Simulation summary

Formula	Symmetry	System	Method	Remark	Result
the first transition state in the aqueous cleavage of the Si-N bond of Si(NH2)3-N(CH3)2 (a cluster model of SiCN) by water (helped by H3PO4)	-	3 further explicit waters, etchant at 1 mol/L, associative path; at this point: Si-O forms and H transfer	ωB97M-V/SMD//B3LYP-D4	-	Si-N Wiberg bond order (bond to the leaving group) 0.51; q_IAO(central Si) 1.71 e; IAO charge on the leaving N -0.49 e; Wiberg index of the developing Si···O bond 0.18
RuO2/AlN/RuO2 stack in short circuit ((0001)-oriented wurtzite film, O-terminated (100) electrodes)	-	8 cation planes thick, rutile RuO2 strained to fit the film, single domain, at the interface that the polarization points toward	r2SCAN+rVV10	not checked against measurements; an electrode reconstructed; an interface reacted	areal number density of film Al to electrode O contacts 12.0 per nm²; closest Al(film)···O(electrode) contact 1.74 Å; avg. contact length, film Al to electrode O 1.85 Å; areal number density of film N to electrode Ru contacts 2.4 per nm²; closest N(film)···Ru(electrode) contact 2.03 Å; avg. contact length, film N to electrode Ru 2.04 Å
SiHCH2CHCH2 adsorbed on Ni/Si-terminated NiSi(111)	-	-	RPBE//rev-vdW-DF2	the same calculation in rev-vdW-DF2 missed its lab check; the surface itself rearranges	formation energy relative to CH4(g), SiH4(g) and H2(g) 2.26 eV
gaseous Rh(CO)(PF3)	-	name: carbonyl(trifluorophosphine)rhodium	ωB97M-V//ωB97X-D3(BJ)	spin-contaminated	fraction of the vertically ionized orbital outside the occupied free-atom shells 7 %; rms radius of the orbital vacated by ionization without geometry relaxation 1.7 Å
the reaction CH3CCHCCH3* → CH3CCHCCH2* + H* on Al/Ni-terminated NiAl(110)	-	-	r2SCAN+rVV10//rev-vdW-DF2	the same calculation in rev-vdW-DF2 missed its lab check	barrier height from the adsorbed reactant to the transition state 0.45 eV
monoclinic HfO2	P21/c	Hg on Hf's site, net spin 0 μB at charge 0 and 1 μB at charge -1	HISS	a lower electronic state was found; the carrier changes its orbital on the way; one vibration describes it poorly; such barriers missed their lab check, and real ones can be far lower	Eb (Marcus), electron capture, q = 0 0.09 eV
NH3* → NH2* + H* on Ru(0001) precovered with 11.8 O/nm²	-	1.02 nm² cell	r2SCAN+rVV10//rev-vdW-DF2	not checked against measurements	ΔEr (each adsorbed species calculated separately) 1.27 eV
polar orthorhombic (Pca2_1) ZrO2, La on 6.25% of cation sites, Ge on 3.12% of cation sites, compensating O vacancies on 1.56% of O sites	-	stress-free, one quasi-random Zr29La2GeO63 cell, lowest unconstrained path found for polarization reversal in 32 formula units	r2SCAN+rVV10	-	volume per cation at the transition state 34.59 Å3; theoretical energy band gap (at the transition state) 4.17 eV
P-doped silica glass (PSG, atomic P/Si = 1/8, Si32P4O74 supercell)	-	reaction P=O + H2O → P(OH)-OH of one molecule with one P=O bond, at one 1.45 Å bond picked for a low transition state, with the attacked P bonded to 4 O, and the double bond's O to 1 P	transition-state theory on r2SCAN+rVV10	not checked against measurements; the glass is a bond-switching model; may be several orders of magnitude too high; no tunnelling or back reaction	log10(k/s⁻¹) at 25 °C, with the molecule already next to the bond -7.3; log10 of the rate in s⁻¹, normalized per bond, at the equilibrium gas loading for 1 bar and 25 °C -7.3
bare TiN(100) versus amorphous SiO2 with 4.1 OH per nm²	-	initial uptake of bis(cyclopentadienyl)dihydridomolybdenum after the inhibitor bis(dimethylamino)dimethylsilane (100 Pa; a layer with a one-molecule gap in each cell wherever it stays), precursor at 10 Pa	transition-state theory on optB88-vdW//r2SCAN+rVV10 (no better than guessing on published processes)	r2SCAN+rVV10 missed its lab check on sticking probabilities; first steps on ideal surfaces, not a film's selectivity; one patch of a glass that a learned potential made; the slab has a lower form; this approach missed its lab check on selectivity; uptake on SiO2 is rough; uptake on TiN(100) may be too high	base-10 logarithm of the TiN(100)-to-SiO2 uptake rate ratio at 150 °C 23.5; base-10 logarithm of the TiN(100)-to-SiO2 uptake rate ratio at 250 °C 19.8; base-10 logarithm of the TiN(100)-to-SiO2 uptake rate ratio at 350 °C 17.1
Si(111)-2×2 with adatoms, otherwise clean	-	reaction H* + H* → H2(g) (recombinative desorption) at an adatom and the nearest rest atom (Si-H and Si-H), 1.54 nm² cell	HSE06-D3(BJ)//r2SCAN+rVV10	not checked against measurements	ΔE to the non-interacting products (reaction energy) 1.81 eV; ΔE_rxn (adsorbed products, before desorption) 1.74 eV; desorption energy E_des (gaseous product) 0.06 eV
bare cubic TaN(100), distorted	-	N atom (bonded to N, and to Ta of the surface) of intact adsorbed N2O, coverage 0.65 per nm²	r2SCAN ΔSCF on r2SCAN+rVV10 geometries	not checked against measurements; the thin slab distorts; the surface is metastable, as it has a lower form; the slab is probably too thin, so it may be 0.4 eV off; at best metastable, as a reacted form is lower	N 1s core-level shift (CLS) in binding energy from N bonded to N in the free N2O molecule, after addition of the adsorbate-free work function -8.06 eV; nitrogen 1s binding energy shift excluding final-state relaxation (measured from N bonded to one neighbouring N in N2O vapour, aligned to the vacuum level by adding the adsorbate-free work function) -2.97 eV; N 1s binding-energy shift due to final-state effects (relative to N bonded to N in N2O gas, with the adsorbate-free surface's work function added) -5.09 eV
splitting of Mo(PF3)2* into co-products Mo(PF3)* and PF3* on the (110) face of molybdenum	-	-	RPBE//rev-vdW-DF2	this method puts whole depositions too far uphill	ΔEr (each adsorbed species calculated separately) 0.34 eV
scandium-doped Hf0.5Zr0.5O2 in the polar Pca2_1 phase, Sc on 6.25% of cation sites with compensating V_O on 1.56% of O sites	-	clamped to the polar phase's (001) plane at 0% biaxial strain, in its own lowest orientation, one quasi-random Hf15Zr15Sc2O63 cell	LDA	not checked against measurements	shortest axis of the pseudocubic unit cell 4.996 Å; intermediate pseudocubic lattice constant 5.024 Å; max(apc, bpc, cpc) 5.187 Å
wurtzite AlN with 2.08% of the anions replaced by P	-	stress-free, Al48PN47 cell, single domain	HSE06	not checked against measurements	elastic stiffness C11 396 GPa; elastic stiffness C12 139 GPa; elastic stiffness C13 107 GPa; elastic stiffness C33 372 GPa; elastic stiffness C44 119 GPa
loss of one H atom from adsorbed CNH2 to the Si/Ti-terminated Ti5Si3(0001) surface, leaving CNH* and H*	-	-	RPBE//rev-vdW-DF2	not checked against measurements; its magnetic state may differ from rev-vdW-DF2's; the program warned about an electronic state	ΔEr (each adsorbed species calculated separately) -1.21 eV
Mg and Ti co-doped wurtzite AlN (8.33% and 8.33% of cation sites, respectively)	-	(0001) film at 0% biaxial strain, one quasi-random Al40Mg4Ti4N48 cell, uniform polarization reversal through the layered hexagonal structure	HSE06 on r2SCAN+rVV10 geometries	not checked against measurements	energy barrier for polarization reversal 316.3 meV per formula unit
monoclinic (P21/c) Hf0.5Zr0.5O2 with Y on 12.5% of the cation sites and compensating vacancies on 3.12% of the O sites	-	clamped to the polar phase's (001) plane at -2% biaxial strain, in its own lowest orientation, one quasi-random Hf14Zr14Y4O62 cell	r2SCAN+rVV10	not checked against measurements	shortest axis of the pseudocubic unit cell 4.977 Å; intermediate pseudocubic lattice constant 5.150 Å; max(apc, bpc, cpc) 5.395 Å
gas-phase electron-impact dissociative ionization e + HfClBr3 → HfClBr2⁺ + Br + 2e	-	-	ωB97M-V//ωB97X-D3(BJ)	not checked against measurements	thermodynamic energy threshold E_thr at 0 K 12.10 eV
In-Zn-O in the amorphous phase (In:Zn at. ratio 1:1)	-	O atom (bonded to 2 In and 2 Zn; 2.74 Å from the defect) at an O vacancy holding one H (charge -1; as H on metal; the missing O was bonded to 2 In and 1 Zn; nearest metals In at 1.6 Å, In at 1.8 Å, Zn at 2.3 Å, In at 3.2 Å and In at 3.3 Å)	HSE06 on r2SCAN geometries	such values missed their lab check; a learned potential made the glass; the structure isn't a minimum in HSE06; it may ionize in a larger cell; metals trap two of the electrons, and in HSE06 such forms are almost never as stable as charge +1	¹⁷O quadrupolar coupling constant C_Q 1.56 MHz
GaMe3 adsorbed on bare TiN(100)	-	coverage 0.86 per nm², intact	r2SCAN+rVV10	this method missed its lab check	Ead (negative values indicate attraction to the surface) -1.57 eV
hydroxylated α-cristobalite SiO2(101) with 4.9 single silanols per nm²	-	reaction O-H* + Ni(acac)2 → O-Ni(acac)* + Hacac (first ligand exchange), 1.63 nm² cell	RPBE//r2SCAN+rVV10	not checked against measurements	E_ads before reaction (negative = bound) 0.18 eV; net reaction energy including product desorption, from separated reactants to separated products 0.98 eV; reaction energy ΔE, separated reactants → adsorbed products (before desorption) 1.10 eV; desorption energy E_des (gaseous product) -0.12 eV
the hcp Ru(0001) / fluorite PtAl2(110) junction	-	listed from the bottom up, matched at 15:4 surface cells, strained by up to 1.5%, close-packed rows parallel	r2SCAN + Landauer transport	this method missed its lab check on sharp joins of pure metals; an idealized interface; a lower structure may exist	AR 1.58 fΩ m²; mean electron reflectivity seen from the lower Ru 75.3 %; average reflection probability of electrons arriving from the overlying PtAl2 55.0 %; conductance per area from the Landauer formula 0.4118 ×10¹⁵ S/m²
clean (111) facet of Cu	-	MoO2Br2 adsorbed, 0.88 nm² cell	RPBE//r2SCAN+rVV10	not checked against measurements	adsorption energy for molecular (undissociated) adsorption, negative if favourable 0.29 eV